Computed values

Calculations on the hexagonal CdS(10-10)/rhombohedral CaGa2As2(11-20) heterojunction with r²SCAN+rVV10 with HSE06 band edges yield a valence-band offset (CdS minus CaGa2As2) of -2.61 eV and a conduction-band offset (CdS minus CaGa2As2) of -0.819 eV. Calculations on the orthorhombic CaSO4(001)/cubic Si(111) heterojunction with r²SCAN+rVV10 with HSE06 band edges yield a valence-band offset (CaSO4 minus Si) of -4.50 eV and a conduction-band offset (CaSO4 minus Si) of 2.60 eV.